DFT results

Within PBEsol ΔSCF on r2SCAN+rVV10 geometries, an N atom (in F2N; bonded to 2 F, and to C of the surface) of reacted NF3 (split into CH3F2N (with CH3 from the slab, with no bond to the surface) and F (on Si)) on amorphous SiO₂ with a surface Si-CH₃ density of 4.1 nm⁻² (coverage 0.69 per nm²) (remark: not checked against measurements; one small patch, and a learned potential made the glass; other products may be lower) is found to have a core-level N 1s binding-energy shift (relative to N bonded to 3 F in gaseous NF3) of -4.35 eV. Within HSE06 ΔSCF on r2SCAN geometries, a Hᵢ center in sinoite (Si₂N₂O) (charge -1, atom: N with 3 Si at 1.69 to 1.98 Å, 3.5 Å from the defect) (remark: such values missed their lab check) is found to have a core-level N 1s binding-energy shift (relative to the perfect crystal) of -1.68 eV. Within PBEsol ΔSCF on r2SCAN+rVV10 geometries, an N atom (in C3H12HfN3; bonded to 2 C and Hf) of the adsorbed product of the step N-Hf(NH2)(NEtMe)2* + NH3 → N-Hf(NH2)2(NEtMe)* + HNEtMe (earlier: Hf(NEtMe)4 binds at N-H and loses NEtMe as HNEtMe, then NH3 replaces the grafted group's NEtMe with NH2, releasing HNEtMe) on β-Si₃N₄(0001) slab terminated by 6.0 NH₂ and 6.0 NH per square nanometer of surface (coverage 0.67 per nm²) (remark: not checked against measurements; the product may have lower forms) is found to have a core-level N 1s binding-energy shift (relative to N bonded to 2 C and Hf in gaseous Hf(NEtMe)4) of -1.32 eV. Within HSE06 ΔSCF on r2SCAN+rVV10 geometries, an N atom (bonded to 2 C and Ta; N-C 1.45 to 1.46 Å, N-Ta 1.98 Å) of intact adsorbed Ta(NMe2)5 on Si(100)-(2×1):H,OH with one of each on every dimer and all OH along the same edge of the row (coverage 0.85 per nm²) (remark: not checked against measurements) is found to have a core-level N 1s binding-energy shift (relative to N bonded to 2 C and Ta in gaseous Ta(NMe2)5, 1.45, 1.45 and 1.98 Å from its heavy neighbours) of -0.65 eV. Within r2SCAN ΔSCF on r2SCAN+rVV10 geometries, an N atom (bonded to N, and to Si and Ni of the surface) of intact adsorbed N2O on clean NiSi(010) surface (indexed in Pnma with b as the shortest axis) (coverage 0.89 per nm²) (remark: not checked against measurements; the thin slab distorts; the surface is metastable, as it has a lower form; at best metastable, as a reacted form is lower; a bond of the surface opens) is found to have a core-level N 1s binding-energy shift (relative to N bonded to N in gaseous N2O, after adding the adsorbate-free surface's work function) of -6.07 eV, an initial-state part of the N 1s shift (relative to N bonded to N in gaseous N2O, after adding the adsorbate-free surface's work function) of -0.42 eV and a final-state (screening) part of the N 1s shift (relative to N bonded to N in gaseous N2O, after adding the adsorbate-free surface's work function) of -5.65 eV. An N atom (bonded to 2 C, and to Al of the surface) of intact adsorbed imidazole on OH-terminated amorphous Al₂O₃ (7.2 OH nm⁻²) (coverage 0.90 per nm²) was studied in HSE06 ΔSCF on r2SCAN+rVV10 geometries (remark: not checked against measurements; one small patch, and a learned potential made the glass; the surface is metastable, as it has a lower form), where its core-level N 1s binding-energy shift (relative to N bonded to 2 C in gaseous imidazole) equals 1.16 eV. B on Ga's site next to a vacancy of Ga in wurtzite GaN (P63mc) (charge -3, atom: N with 1 B at 1.50 Å and 2 Ga at 1.90 Å, 1.5 Å from the defect) was studied in HSE06 ΔSCF on r2SCAN geometries (remark: such values missed their lab check), where its core-level N 1s binding-energy shift (relative to the perfect crystal) equals -2.30 eV. An N atom (in C9H24NO3Si, which has no bond to the surface; bonded to 3 H and C; donating an H bond to O) of reacted (3-aminopropyl)triethoxysilane (turned into C9H24NO3Si (with H from the slab, with no bond to the surface)) on H/Ru(0001) (1 ML, fcc hollow) (coverage 0.63 per nm²) was studied in r2SCAN ΔSCF on r2SCAN+rVV10 geometries (remark: not checked against measurements; other products may be lower; a charge-transfer final state, so the main line may lie higher), where its core-level N 1s binding-energy shift (relative to N bonded to 2 H and C in gaseous APTES, after adding the adsorbate-free surface's work function) equals 2.42 eV and its final-state (screening) part of the N 1s shift (relative to N bonded to 2 H and C in gaseous APTES, after adding the adsorbate-free surface's work function) equals -2.34 eV. An N atom (in C6H18N3Si; bonded to 2 C and Si; accepting an H bond from O; one of 3 alike) of reacted SiH(NMe2)3 (split into C6H18N3Si (on O) and H (on Ga)) on OH-terminated amorphous InGaZnO₄ (6.9 OH nm⁻²) (coverage 0.86 per nm²) was studied in PBEsol ΔSCF on r2SCAN+rVV10 geometries (remark: not checked against measurements; one small patch, and a learned potential made the glass; the surface is metastable, as it has a lower form; other products may be lower), where its core-level N 1s binding-energy shift (relative to N bonded to 2 C and Si in gaseous SiH(NMe2)3) equals -0.24 eV. Within r2SCAN ΔSCF on r2SCAN+rVV10 geometries, an N atom (bonded to 2 C and Si, and to Ru of the surface) of intact adsorbed SiMe3(NMe2) on bare RuAl (110) substrate (coverage 1.00 per nm²) (remark: not checked against measurements) is found to have a core-level N 1s binding-energy shift (relative to N bonded to 2 C and Si in gaseous SiMe3(NMe2), after adding the adsorbate-free surface's work function) of 0.32 eV, an initial-state part of the N 1s shift (relative to N bonded to 2 C and Si in gaseous SiMe3(NMe2), after adding the adsorbate-free surface's work function) of 2.69 eV and a final-state (screening) part of the N 1s shift (relative to N bonded to 2 C and Si in gaseous SiMe3(NMe2), after adding the adsorbate-free surface's work function) of -2.37 eV. An N atom (in C2H6N; bonded to 2 C, and to 2 Cu of the surface) of the adsorbed product of the step Ti(NMe2)4 → Ti(NMe2)3* + NMe2* on adsorbate-free Cu(111) (coverage 1.14 per nm²) was studied in r2SCAN ΔSCF on r2SCAN+rVV10 geometries (remark: not checked against measurements; the product may have lower forms), where its core-level N 1s binding-energy shift (relative to N bonded to 2 C and Ti in gaseous Ti(NMe2)4, after adding the adsorbate-free surface's work function) equals -0.25 eV, its initial-state part of the N 1s shift (relative to N bonded to 2 C and Ti in gaseous Ti(NMe2)4, after adding the adsorbate-free surface's work function) equals 2.12 eV and its final-state (screening) part of the N 1s shift (relative to N bonded to 2 C and Ti in gaseous Ti(NMe2)4, after adding the adsorbate-free surface's work function) equals -2.37 eV. The (Si_Al + V_Al) complex in wurtzite AlN (charge -2, atom: N with 1 Si at 1.68 Å and 2 Al at 1.83 to 1.84 Å, 1.7 Å from the defect) was studied in PBEsol ΔSCF on r2SCAN geometries (remark: such values missed their lab check), where its core-level N 1s binding-energy shift (relative to the perfect crystal) equals -1.54 eV. Within PBEsol ΔSCF on r2SCAN+rVV10 geometries, an N atom (bonded to 2 C and Hf; one of 2 alike) of intact adsorbed Hf(NMe2)4 on bare Al(111) (coverage 0.91 per nm²) (remark: not checked against measurements; the hole is probably overscreened in this small cell; a charge-transfer final state, so the main line may lie higher) is found to have a core-level N 1s binding-energy shift (relative to N bonded to 2 C and Hf in gaseous Hf(NMe2)4, after adding the adsorbate-free surface's work function) of -0.26 eV. Within r2SCAN ΔSCF, N on O's site next to interstitial H in monoclinic HfO2 (P21/c) (charge +2, on the O site with 3 Hf at 2.04 to 2.14 Å, atom: N with 1 H at 1.02 Å, 1 O at 1.49 Å and 2 Hf at 2.17 to 2.27 Å, part of the defect) (remark: such values missed their lab check) is found to have a core-level N 1s binding-energy shift (relative to N on O's site at charge -1) of 4.77 eV, an initial-state part of the N 1s shift (relative to N on O's site at charge -1) of 4.01 eV and a final-state (screening) part of the N 1s shift (relative to N on O's site at charge -1) of 0.76 eV. Within PBEsol ΔSCF on HSE06 geometries, an N atom (bonded to 2 Si at 1.70 to 1.72 Å and 1 Al at 1.85 Å; 1.0 Å into the amorphous Si3N4 from the interface at the metal face (0001) of Al0.25Ga0.75N) in a stack of Si₃N₄/Al₀.₂₅Ga₀.₇₅N (polar faces) (remark: atoms' shifts narrowly missed their lab check; one small model of the interface; includes this model's interface dipole) is found to have a core-level N 1s binding-energy shift (relative to the mean line inside the Al0.25Ga0.75N) of -0.15 eV, an initial-state part of the N 1s shift (relative to the mean line inside the Al0.25Ga0.75N) of -0.78 eV and a final-state (screening) part of the N 1s shift (relative to the mean line inside the Al0.25Ga0.75N) of 0.63 eV.